According to HSE06, an O vacancy with added F near the interface of amorphous Al2O3 on bixbyite In2O3(001) (5.2 Å into the amorphous Al2O3 from interface 1) (remark: one site in one model; shallow levels aren't counted; includes a wider rearrangement of the stack) has a q (stable for all EF in the bixbyite In2O3 gap) of 1 e.